an S vacancy near the interface of h-BN on monolayer MoS2, 1.5 Å into the monolayer MoS2 from interface 2, at a site bonded to 3 Mo, Fermi level at the VBM of monolayer MoS2, against orthorhombic S8 | HSE06+D3(BJ) (remark: one site in one model; not converged with the cell's size; not checked against measurements) | formation energy of the defect with charge q = -2 7.21 eV
CH2CHCHCH2O/Ru(10-11) adsorption system | r²SCAN+rVV10//rev-vdW-DF2 (remark: the same calculation in rev-vdW-DF2 missed its lab check) | formation energy relative to CH4(g), H2O(g) and H2(g) 2.30 eV
CHC adsorbed on the Si-terminated C54 TiSi2(111) surface | RPBE//rev-vdW-DF2 (remark: the same calculation in rev-vdW-DF2 missed its lab check) | energy of formation from CH4(g) and H2(g) 3.68 eV
N2 interstitial in amorphous InGaZnO4 with a low mass density of 4.75 g cm⁻³, at a site next to a void, relaxing in charge state 0 to molecular N2 with one N not bonded to any metal and the other bonded to Zn at 2.37 Å, Fermi level at the CBM, relative to N2 gas | hybrid DFT (HSE06) (remark: a learned potential made the glass; not checked against measurements; without dispersion; one site in one model) | formation energy at charge 0 -0.06 eV
F dopant at the O site of amorphous In-Ga-O with cation ratio In:Ga = 3:1, in place of an O atom that had three In neighbors at 2.06, 2.07 and 2.10 Å, Fermi level at the bottom of the conduction band, with 1/2 F2 and 1/2 O2 as references | DD-PBE0 (remark: a learned potential made the glass; not checked against measurements; one site in one model) | formation energy at charge +1 -1.20 eV | formation energy at charge -1 0.29 eV
Al(CH3)Cl/Ni(111) adsorption system | optB88-vdW//rev-vdW-DF2 (remark: the same calculation in rev-vdW-DF2 missed its lab check; some starts fell apart, so it may be short-lived) | formation energy relative to Al(s), CH4(g), HCl(g) and H2(g) -2.32 eV
atomic C adsorbed on Si-terminated hexagonal MoSi2(10-11) | rev-vdW-DF2 (remark: this method missed its lab check) | energy of formation from CH4(g) and H2(g) 1.57 eV
one F atom replacing one O atom in amorphous In-Ga-Zn oxide (In:Ga:Zn atomic ratio 10:1:1), in place of an O atom that had three In neighbors at 2.09, 2.15 and 2.18 Å, Fermi level at the bottom of the conduction band, with 1/2 F2 and 1/2 O2 as references | HISS (remark: a learned potential made the glass; not checked against measurements; one site in one model) | formation energy at charge +1 -1.14 eV
CHCO adsorbed on Mo(321) | r²SCAN+rVV10//rev-vdW-DF2 (remark: the same calculation in rev-vdW-DF2 missed its lab check) | formation energy relative to CH4(g), H2O(g) and H2(g) 1.14 eV
interstitial H near the interface of amorphous HfO2 on amorphous InGaZnO4, 5.8 Å into the amorphous InGaZnO4 from interface 2, bonded to 1 O at charge +1, bonded to 1 O at charge -1, Fermi level at the VBM of amorphous InGaZnO4, against H2 molecules | DFT (r2SCAN) (remark: one site in one model; the H stays a proton, with its electrons on the stack's own atoms; not checked against measurements) | formation energy of the defect with charge q = -1 2.51 eV
CCHCH2CCCH2CH2CHO/Ir(211) adsorption system | rev-vdW-DF2 (remark: this method missed its lab check) | formation energy relative to CH4(g), H2O(g) and H2(g) 6.16 eV
CH2N/Pt(111) adsorption system | r²SCAN+rVV10//rev-vdW-DF2 (remark: the same calculation in rev-vdW-DF2 missed its lab check) | formation energy relative to CH4(g), NH3(g) and H2(g) 1.39 eV
SiCl2N(CH3)2 on Ni-terminated δ-Ni2Si(100), axes b < a < c | optB88-vdW//rev-vdW-DF2 (remark: the same calculation in rev-vdW-DF2 missed its lab check) | formation energy relative to CH4(g), NH3(g), SiH4(g), HCl(g) and H2(g) -2.36 eV
an O vacancy near the interface of Hf0.5Zr0.5O2/SiO2 on Si(001), 2.8 Å into the amorphous Hf0.5Zr0.5O2 from interface 3, the second interface of SiO2 with Hf0.5Zr0.5O2, at a site bonded to 1 Hf + 3 Zr, Fermi level at the VBM of Si, against O2 molecules | DFT (r2SCAN) (remark: one site in one model; the defect moves or rebonds away from this site; a lower structure may be missing; not checked against measurements) | formation energy of the defect with charge q = +2 5.47 eV
Co(CO) adsorbed on Si-terminated CoSi2(111) | r²SCAN+rVV10//rev-vdW-DF2 (remark: the same calculation in rev-vdW-DF2 missed its lab check) | formation energy relative to Co(s), CH4(g), H2O(g) and H2(g) 0.84 eV
adsorbed O atom on IrAl(110) with mixed Al–Ir termination | RPBE//rev-vdW-DF2 (remark: the same calculation in rev-vdW-DF2 missed its lab check) | energy of formation from H2O(g) and H2(g) 0.08 eV
Al(CH3CH(CH2)CH3)(CH3)(ads) on gamma-TiAl(110) (Al-terminated) | RPBE//rev-vdW-DF2 (remark: the same calculation in rev-vdW-DF2 missed its lab check; some starts fell apart, so it may be short-lived) | formation energy referenced to solid Al and gas-phase CH4 and H2 3.53 eV
Rh(acac)(CO)(ads) on Rh(111), acac: acetylacetonate | rev-vdW-DF2 (remark: this method missed its lab check) | formation energy relative to Rh(s), CH4(g), H2O(g) and H2(g) 5.69 eV
self-trapped-hole peroxide center with net charge +2 in amorphous Ga-Zn mixed oxide ([Ga]:[Zn] = 1:5), on atoms within a few Å of an O site at the top of the valence band, originally bonded to Zn at 1.93 Å, Zn at 2.01 Å, Zn at 2.04 Å, Zn at 2.08 Å, Fermi level at the conduction band minimum, against the perfect film | hybrid DFT (HSE06) (remark: a learned potential made the glass; not checked against measurements, and a related check on crystals missed; one site in one model) | formation energy at charge +2 3.92 eV
interstitial N2 in amorphous In-Ga-O (In:Ga = 2:1), cavity-adjacent position occupied in the 0 charge state by molecular N2, both N atoms uncoordinated by metal, εF at the CBM, chemical potential taken from N2 gas | DD-PBE0 (remark: a learned potential made the glass; not checked against measurements; without dispersion; one site in one model) | formation energy at charge 0 1.93 eV
interstitial H near the interface of Al2O3 on Al0.25Ga0.75N(0001), 4.6 Å into the Al0.25Ga0.75N from interface 1, the Ga face, (0001), of Al0.25Ga0.75N against Al2O3, bonded to 1 N at charge +1, bonded to 1 Al + 2 Ga at charge -1, Fermi level at the VBM of Al0.25Ga0.75N, against H2 molecules | HISS (remark: one site in one model; the H stays a proton, with its electrons on the stack's own atoms; not checked against measurements) | formation energy of the defect with charge q = 0 2.97 eV
SiH2I adsorbed on the Cp-precovered, Ni/Si-terminated NiSi(111) surface (1.9 Cp/nm²), slab cell with a surface area of 1.54 nm² | optB88-vdW//rev-vdW-DF2 (remark: the same calculation in rev-vdW-DF2 missed its lab check on clean surfaces) | formation energy relative to SiH4(g), HI(g) and H2(g) -1.98 eV
O interstitial in 1:1:2 (In:Ga:Zn) amorphous In-Ga-Zn oxide, site forming a peroxide in charge state 0, one O bonded to Ga (1.96 Å) and Zn (2.06 Å), the other to Ga (1.88 Å) and Zn (1.93 Å), Fermi level at the CBM, relative to ½O2 | HISS (remark: a learned potential made the glass; not checked against measurements, and a related check on crystals missed; one site in one model) | formation energy at charge 0 1.04 eV | formation energy at charge -2 -2.61 eV
CH3CH2CH2C adsorbed on the Al/Rh-terminated RhAl(110) surface | RPBE//rev-vdW-DF2 (remark: the same calculation in rev-vdW-DF2 missed its lab check) | energy of formation from CH4(g) and H2(g) 4.35 eV